According to r²SCAN, Sr₂MgPt₄Si₃ (strontium magnesium platinum silicide) (P4̄m2) has a resistivity times mean free path along worst axis of 22.1 ×10⁻¹⁶ Ω m².
At the r²SCAN level, Sr₂Pd₄Sn₃As (strontium palladium tin arsenide) (P4̄m2) shows a resistivity times mean free path along worst axis of 49.6 ×10⁻¹⁶ Ω m².
At the r²SCAN level, Mg₂Rh₂Ge (magnesium rhodium germanide) (P4/mbm) shows a resistivity times mean free path along worst axis of 18.9 ×10⁻¹⁶ Ω m².
According to r²SCAN, Ni₄Sr₂GeSb₃ (P4̄m2) has a resistivity times mean free path along worst axis of 26.2 ×10⁻¹⁶ Ω m².
According to r²SCAN, Sc₂Ga₂Te (scandium gallium telluride) (R3̄m) has a resistivity times mean free path along worst axis of 47.7 ×10⁻¹⁶ Ω m².
At the r²SCAN level, SrRh2Zn (R-3m) shows a resistivity times mean free path along worst axis of 178 ×10⁻¹⁶ Ω m².
According to r²SCAN, the Pt-In-Bi compound Pt₆InBi (P4/mmm) has a resistivity times mean free path along worst axis of 32.6 ×10⁻¹⁶ Ω m².
At the r²SCAN level, Gd₂B₅ (gadolinium boride) (P2₁/c) shows a resistivity times mean free path along worst axis of 75.3 ×10⁻¹⁶ Ω m².
According to r²SCAN, ScCr2B6 (Immm) has a resistivity times mean free path along worst axis of 23.3 ×10⁻¹⁶ Ω m².
According to r²SCAN, Mg2Ir2In (P4/mbm) has a resistivity times mean free path along worst axis of 59.1 ×10⁻¹⁶ Ω m².
According to r²SCAN, the Ba-Sr-Mg compound BaSrMg₆ (Amm2) has a resistivity times mean free path along worst axis of 21.8 ×10⁻¹⁶ Ω m².
According to r²SCAN+rVV10, Ca2GaBi4 (I4/mmm) has a resistivity times mean free path along worst axis of 49.1 ×10⁻¹⁶ Ω m².
According to r²SCAN, the Ba-Mg-Pt compound Ba₂MgPt₂ (Immm) has a resistivity times mean free path along worst axis of 22.2 ×10⁻¹⁶ Ω m².
According to r²SCAN, the Ti-Nb-In compound Ti₄Nb₅In₂ (C2/m) has a resistivity times mean free path along worst axis of 29.6 ×10⁻¹⁶ Ω m².
According to r²SCAN, Ta2Ni5 (Ibam) has a resistivity times mean free path along worst axis of 19.2 ×10⁻¹⁶ Ω m².
According to r²SCAN, the Mg-Ag-Zn compound Mg₄Ag₃Zn₂ (C2/m) has a resistivity times mean free path along worst axis of 11.6 ×10⁻¹⁶ Ω m².
According to r²SCAN, CaY₂ZrAs₄ (calcium yttrium zirconium arsenide) (P2/m) has a resistivity times mean free path along worst axis of 74.5 ×10⁻¹⁶ Ω m².
According to r²SCAN, Sc₂Pd₈Si (scandium palladium silicide) (Immm) has a resistivity times mean free path along worst axis of 27.2 ×10⁻¹⁶ Ω m².
At the r²SCAN level, RhPd2Zn3Ga3 (P-62m) shows a resistivity times mean free path along worst axis of 11.9 ×10⁻¹⁶ Ω m².
According to r²SCAN, the La-Mg-Rh-Ga compound La₂MgRh₄Ga₃ (P4̄m2) has a resistivity times mean free path along worst axis of 25.9 ×10⁻¹⁶ Ω m².
At the r²SCAN level, the La-Ni-Rh compound La₆Ni₂Rh (P2₁/c) shows a resistivity times mean free path along worst axis of 36.7 ×10⁻¹⁶ Ω m².
According to r²SCAN, the Sr-Ni-Pd-Ga compound Sr₂NiPd₄Ga₃ (P4̄m2) has a resistivity times mean free path along worst axis of 35.7 ×10⁻¹⁶ Ω m².
At the r²SCAN level, the Mn-Rh-Cu-Al compound MnRh₄CuAl₂ (P4/mmm) shows a resistivity times mean free path along worst axis of 13.8 ×10⁻¹⁶ Ω m².
According to r²SCAN, La₅NbN₆ (lanthanum niobium nitride) (C2/m) has a resistivity times mean free path along worst axis of 24.3 ×10⁻¹⁶ Ω m².
According to r²SCAN, La₂AgAuGe₂ (lanthanum silver gold germanide) (P3m1) has a resistivity times mean free path along worst axis of 481 ×10⁻¹⁶ Ω m².
According to r²SCAN, the Sc-Ti-Ga compound ScTiGa₂ (P4/mmm) has a resistivity times mean free path along worst axis of 17.5 ×10⁻¹⁶ Ω m².
According to r²SCAN, the W-Ni-Al compound WNi₉Al₂ (P4/mmm) has a resistivity times mean free path along worst axis of 70.3 ×10⁻¹⁶ Ω m².
According to r²SCAN, the La-Zr-Cu compound LaZr₂Cu (P4mm) has a resistivity times mean free path along worst axis of 30.0 ×10⁻¹⁶ Ω m².
According to r²SCAN, the Sc-Sn compound Sc₃Sn₇ (Cmmm) has a resistivity times mean free path along worst axis of 36.8 ×10⁻¹⁶ Ω m².
At the r²SCAN level, the Lu-Au compound Lu₂Au (Pnma) shows a resistivity times mean free path along worst axis of 46.6 ×10⁻¹⁶ Ω m².
According to r²SCAN, Tb4Ni10Ga21 (C2/m) has a resistivity times mean free path along worst axis of 73.1 ×10⁻¹⁶ Ω m².
According to r²SCAN, IrGe (iridium germanide) (Pnma) has a resistivity times mean free path along worst axis of 18.7 ×10⁻¹⁶ Ω m².